Calculated properties

CdSnZn2Te4 (C2/m, #12), biaxial ε∥ = +1%, (010) plane by BLYP → near-Fermi-level density of states (DOS, window half-width ≈ 0.2 eV) 0.162 states/eV per atom
La4P3Sb (Cmmm), on the lattice of Y4P3Sb by HSE06 → near-Fermi-level density of states (DOS, window half-width ≈ 0.2 eV) 0.090 states/eV per atom
CrIr5 (Cmmm), on the lattice of CrCu5 by PBEsol → near-Fermi-level density of states (DOS, window half-width ≈ 0.2 eV) 0.739 states/eV per atom
Ta2CrIr (P4/mmm, #123), biaxial ε∥ = -2.4%, (001) plane by AM05 → near-Fermi-level density of states (DOS, window half-width ≈ 0.2 eV) 0.654 states/eV per atom, avg. Fermi velocity vF 3.617 10⁵ m/s
ScZrAl4 (F-43m, #216) by PBEsol → near-Fermi-level density of states (DOS, window half-width ≈ 0.2 eV) 0.399 states/eV per atom
RhCuGa2 (I-4m2, #119) by r2SCAN → near-Fermi-level density of states (DOS, window half-width ≈ 0.2 eV) 0.231 states/eV per atom, avg. Fermi velocity vF 8.287 10⁵ m/s
Ag2CuAl (Imm2, #44), in the Ag2CuIn lattice by WC → near-Fermi-level density of states (DOS, window half-width ≈ 0.2 eV) 0.311 states/eV per atom, avg. Fermi velocity vF 11.34 10⁵ m/s
TiMo2Se6 (P3m1, #156), -1.5% biaxial strain in (0001), no Poisson relaxation by r2SCAN → near-Fermi-level density of states (DOS, window half-width ≈ 0.2 eV) 0.134 states/eV per atom
Nb4MoC2N3 (P-6m2, #187) by mBEEF → near-Fermi-level density of states (DOS, window half-width ≈ 0.2 eV) 0.338 states/eV per atom
Y3Zn2Ga (P4/mmm, #123) by PBEsol → near-Fermi-level density of states (DOS, window half-width ≈ 0.2 eV) 0.890 states/eV per atom, VRH shear modulus G 37.60 GPa, E_Hill 95.54 GPa, C11 98.68 GPa, C12 51.12 GPa, C13 56.31 GPa
Ti2Mo (I4/mmm, #139) by WC → near-Fermi-level density of states (DOS, window half-width ≈ 0.2 eV) 1.658 states/eV per atom, avg. Fermi velocity vF 2.579 10⁵ m/s
Zr3NiAuCuAl3 (P-6) by vdW-DF-C09 → near-Fermi-level density of states (DOS, window half-width ≈ 0.2 eV) 0.481 states/eV per atom
PtGe2 (Pnnm, #58) by LDA → near-Fermi-level density of states (DOS, window half-width ≈ 0.2 eV) 0.349 states/eV per atom
PdNi2Ga (P4/mmm), +1.6% biaxial strain in the (110) plane, other dimensions held by HSEsol → near-Fermi-level density of states (DOS, window half-width ≈ 0.2 eV) 0.247 states/eV per atom, spin polarization ratio near the Fermi energy -1.13 %, maximum local spin moment 0.752 μB, ΔE vs. the undeformed cell 7.266 meV/atom, mean in-plane normal stress in the tension-positive convention 6.040 GPa
Ta2NbRu (P4/mmm, #123), biaxial ε∥ = -0.75%, (100) plane by PBEsol → near-Fermi-level density of states (DOS, window half-width ≈ 0.2 eV) 0.506 states/eV per atom, avg. Fermi velocity vF 5.558 10⁵ m/s, ΔE vs. the undeformed cell 2.004 meV/atom, mean in-plane normal stress in the tension-positive convention -2.664 GPa
La2IrPd (Amm2) by PBEsol → near-Fermi-level density of states (DOS, window half-width ≈ 0.2 eV) 0.545 states/eV per atom, avg. Fermi velocity vF 5.403 10⁵ m/s, VRH shear modulus G 23.25 GPa, E_Hill 64.24 GPa, polarization-averaged intraband plasma energy 4.482 eV, (ρλ)_avg over directions 14.52 10⁻¹⁶ Ω m²